Simulation summary

intermetallic Mo$_{2}$Rh$_{4}$CoNi (Ima2, orthorhombic); HSE06 hybrid DFT (remark: doubtful: it includes the strain energy of another functional's geometry); ΔE$_{mix}$ vs. Amm2 MoRh$_{2}$Co and Amm2 MoRh$_{2}$Ni: -15.75 meV/atom
intermetallic CrRh$_{2}$Pt (P4/mmm, tetragonal), point defect Co$_\text{Rh}$, 1 in 16; DFT (PBEsol) (remark: doubtful); electronic density of states near the Fermi level (within about 0.4 eV): 1.030 states/eV per atom; spin polarization near E$_{F}$: 42.54 %; total spin moment m$_{s}$ of the cell: 12.07 μ_B; maximum spin magnetic moment on a single atom: 2.106 μ_B
intermetallic LaAuIn$_{5}$ (P4/mmm, tetragonal), point defect Cd$_\text{In}$ (12-fold site), 1 in 20; HSE06 hybrid DFT (remark: doubtful: it includes the strain energy of another functional's geometry); substitution energy: 0.04 eV
PtN2 (Pa-3), Bi substituting for Pt, 1 in 8; WC (remark: doubtful); total spin moment m$_{s}$ of the cell: 0.366 μ_B; maximum spin magnetic moment on a single atom: 0.033 μ_B
zirconium nickel silicide ZrNiSi (P6$_{3}$mc, hexagonal), (11-20) surface plane, 6.0 Å film; DFT (PBEsol) (remark: doubtful: the cells may differ in a second way, such as a distortion that only some of them made, so their differences needn't come from the stated change); electronic density of states near the Fermi level (within about 0.2 eV): 0.934 states/eV per atom
intermetallic PtNi$_{6}$ (R-3m, rhombohedral); DFT (PBEsol); mean atomic volume: 11.3 Å^3/atom
ordered MgGa$_{0.5}$Al$_{0.5}$InO$_{4}$ (Cm, monoclinic); RS-DDH; optical transition energy (median): 12.41 eV
tantalum molybdenum selenide TaMoSe$_{4}$ (Pmma, orthorhombic), two-dimensional (2D) nanosheet, 2 layers; r²SCAN+D3(BJ); cleaving energy: 0.49 J/m^2
intermetallic Gd$_{2}$Au$_{2}$Sn (P4/mbm, tetragonal), point defect Sb$_\text{Sn}$, 1 in 6; DFT (PBEsol); a: 7.864 Å; unit cell dimension c: 3.773 Å; average distance from the impurity site to the 14 nearest atoms: 3.443 Å; change in average atomic volume: 0.199 %
(110)-oriented intermetallic Sc$_{3}$Zn$_{2}$Ga surface (P4/mmm, tetragonal), 9.3 Å film; r2SCAN meta-GGA; specific surface energy: 1.42 J/m^2
gold indium tin antimonide Au$_{4}$InSnSb$_{2}$ (I4/mmm, tetragonal), (100) surface plane, 8.5 Å film; MACE-MPA-0 (machine-learned potential); specific surface energy: 0.30 J/m^2
(11-20)-oriented ordered In$_{0.25}$Al$_{0.75}$Sb surface (R3m, rhombohedral), 4.4 Å film; DFT (PBEsol); E$_{vac}$ − E$_{CBM}$: 3.76 eV
Co$_{2}$P$_{2}$O$_{7}$ (cobalt pyrophosphate) (C2/m, monoclinic), (110) surface plane, 5.0 Å film; HSE06 hybrid DFT; mean nearest-neighbour distance: 1.620 Å; geometric slab thickness excluding atomic radii: 3.930 Å; min. internuclear distance: 1.513 Å
magnesium scandium iridium boride Mg$_{2}$Sc$_{2}$Ir$_{4}$B (I4/mmm, tetragonal), (101) surface plane, 9.4 Å film; HSE12s; computed band gap: 0.00 eV
AuIn8 (I4/mmm), (100) surface, 14.7 Å film; HSE06 hybrid DFT; workfunction: 3.93 eV
Cs2CeI6 (P-3m1, No. 164); MS2 (remark: doubtful: it includes the strain energy of another functional's geometry); E$_{f}$: -1.55 eV/atom